{"compound": "rhombohedral Cd4 S2 Sn1 Te3", "space_group": "R3m", "method": "GGA-PBEsol", "ΔE_f [eV atom⁻¹]": -0.34}
{"compound": "orthorhombic Ag2 Al1 Na2", "space_group": "Immm", "method": "r²SCAN+SOC", "ΔE_f [eV atom⁻¹]": 0.01}